Simulation summary

compound & case & theory & remark & harmonic vibrational wavenumber ν̃ [cm^-1] \\
\hline
α-cristobalite SiO2(101) with 4.9 single silanols per nm² & band of the O-H stretch of hydrogen-bonded OH bonded to Si (one mode per cell) at the reacting site after the step O-HfBr3* + NH3 → O-HfBr2(NH2)* + HBr (earlier: HfBr4 binds at O-H and loses Br as HBr), 1.6 nm² cell & rev-vdW-DF2 & such values missed their lab check in r2SCAN+rVV10; the product may have lower forms & 2980 \\